Ti7NiSi8 in Pm by DFT-r2SCAN -> shortest distance from Ti to its first shell of neighbours 2.497 Å, longest distance from Ti to its first shell of neighbours 2.854 Å
TiPdSi<sub>2</sub> in P2<sub>1</sub>/m, No. 11 by DFT-PBE -> shortest distance from Ti to its first shell of neighbours 2.584 Å, longest distance from Ti to its first shell of neighbours 2.772 Å
TiNb<sub>2</sub>N<sub>3</sub> in P4/mmm, No. 123, [110]–[001] shear strain: +1.12% by DFT-PBEsol (remark: doubtful: the cell may not be fully relaxed) -> shortest distance from Ti to its first shell of neighbours 2.126 Å
Ti2PtPdSi4 in Pm by DFT-r2SCAN -> shortest distance from Ti to its first shell of neighbours 2.430 Å, longest distance from Ti to its first shell of neighbours 2.869 Å
HfTi<sub>3</sub>Si<sub>4</sub> in P2<sub>1</sub>/m, No. 11 by DFT-r2SCAN -> shortest distance from Ti to its first shell of neighbours 2.564 Å, longest distance from Ti to its first shell of neighbours 2.837 Å
Hf2ZrTiN4 in P2/m by DFT-PBEsol -> shortest distance from Ti to its first shell of neighbours 2.210 Å, longest distance from Ti to its first shell of neighbours 2.211 Å
ZrTi<sub>2</sub>N<sub>3</sub> in P2/m, No. 10 by DFT-PBEsol -> shortest distance from Ti to its first shell of neighbours 2.105 Å, longest distance from Ti to its first shell of neighbours 2.204 Å
Nb<sub>3</sub>TiO<sub>8</sub> in C2/m, No. 12 by DFT-PBE -> shortest distance from Ti to its first shell of neighbours 2.021 Å, longest distance from Ti to its first shell of neighbours 2.030 Å